| Crystal | Symmetry | System | Method | Remark | Result |
|---|---|---|---|---|---|
| K3NbSeTe3 | R3m | neutral Te monovacancy (V_Te), 32-atom host supercell | DD-r²SCANH | - | total spin moment per cell 2 μB; largest atomic spin magnetic moment 1.388 μB |
| TiIr4Al5 | P4/mmm | - | MACE-MPA-0 (machine-learned potential) | - | lowest zone-centre optic mode frequency (negative when imaginary) 57.78 cm^-1 |
| FePt2Ni8 | - | (100) film, about 12 Å thick (on the ordered crystal's own axes), with Pd for the outermost Pt | HSE12s | - | calculated band gap 0.00 eV |
| Zr5Se5O3 | Cm | - | DFT (PBEsol) | - | DOS within ~0.4 eV of EF 0.305 states/eV per atom |
| Hf3Zr5N8 | R-3m | - | SOGGA | - | DOS within ~0.4 eV of EF 0.307 states/eV per atom |
| CuNb2O6 | P-1 | (100)-oriented surface, slab thickness = 14.6 Å | DFT (PBEsol) | not the ground state | valence band maximum below the vacuum level 5.67 eV |
| W3MoC4 | - | thin (100)-oriented layer, thickness ≈ 7 Å, indexed as {11-20} in the underlying hexagonal cell, Nb substituted for the outermost Mo | DFT (PBEsol) | doubtful | DOS within ~0.2 eV of EF 0.468 states/eV per atom |
| MgIn2Ga2 | P4/mbm | - | r2SCAN meta-GGA | - | lattice parameter along the a axis 7.300 Å; unit cell dimension c 4.127 Å; mass per unit volume 5.941 g/cc; mean NN distance 2.748 Å; shortest nearest-neighbor distance 2.557 Å |
| SrLa2P2N6 | P-1 | neutral N monovacancy (V_N) (site 3 of 3), 33-atom supercell, referenced to the pure elements | HSE06 hybrid DFT | doubtful: it includes the strain energy of another functional's geometry | ΔEf 2.97 eV |
| Ta4WCr | P4/mmm | neutral W-on-Cr antisite (W_Cr), 24-atom supercell, referenced to the pure elements | DFT (PBEsol) | - | ΔEf -0.18 eV |
| Ti7Nb3 | C2/m | (100) surface, 13.0 Å film | DFT (PBEsol) | - | DOS within ~0.2 eV of EF 1.651 states/eV per atom |
| CuMoO4-III | - | As replacing O (As_O) (next to 1 Mo), substitution level 1/16 | DFT (PBEsol) | not the ground state; doubtful: the cell isn't fully relaxed | substitution energy E_sub 1.89 eV |
| chalcopyrite BeSiP2 | - | - | PBEsol+D3(BJ)-ATM | - | Hill shear modulus 71.99 GPa; Young's modulus (Voigt–Reuss–Hill average) 175.1 GPa; C11 172.9 GPa; C12 66.23 GPa; C13 67.85 GPa; C33 176.7 GPa |
| Co4NiCu3 | R-3m | - | r2SCAN meta-GGA | - | DOS within ~0.4 eV of EF 0.800 states/eV per atom; spin polarization near the Fermi level -66.12 %; largest atomic spin magnetic moment 1.921 μB |
| Mg2YAg | Cmcm | neutral B interstitial, 32-atom cell, from the pure elements | MACE-MPA-0 (machine-learned potential) | - | ΔEf 1.17 eV |
| WPt4 | I4/m | - | PET-MAD-S 1.6 (machine-learned potential) | - | formation enthalpy -0.28 eV/atom |
| Hf3ZrRh2 | P4/mmm | (110)-oriented surface, slab thickness = 9.2 Å | r2SCAN meta-GGA | - | mean NN distance 2.744 Å; film thickness (nucleus to nucleus) 7.055 Å; shortest nearest-neighbor distance 2.633 Å |
| Pd5Sn | C2/m | (010)-oriented surface, slab thickness = 8.0 Å | r2SCAN meta-GGA | - | surface energy γ 1.52 J/m² |
| CoSeBr | Pmmn | sheet, 1 layer | r²SCAN+rVV10 | - | DOS within ~0.2 eV of EF 0.223 states/eV per atom; largest atomic spin magnetic moment 0.199 μB |
| Co2PdNi3 | C2/m | (010) surface, 11.4 Å film | HSE06 hybrid DFT | - | calculated band gap 0.00 eV |
| Sc2Au3Ag | - | thin (110)-oriented layer, around 12 angstroms thick, outermost silver swapped out for lithium | r2SCAN meta-GGA | - | DOS within ~0.2 eV of EF 0.551 states/eV per atom |
| CuFeCoGe2 | P2/c | Au replacing Cu (Au_Cu), substitution level 1/6 | r2SCAN meta-GGA | - | lattice parameter along the a axis 3.899 Å; lattice parameter b 6.629 Å; unit cell dimension c 4.939 Å; average distance from the dopant site to its 12 nearest neighbors 2.673 Å; relative change in volume per atom 1.784 % |
| Al8C3N4 | R-3m | H replacing C (H_C) (4-fold site), substitution level 1/9 | r2SCAN meta-GGA | - | DOS within ~0.4 eV of EF 0.036 states/eV per atom |
| MoCo2Al | P4/mmm | - | r²SCAN+rVV10 | - | DOS within ~0.4 eV of EF 0.504 states/eV per atom |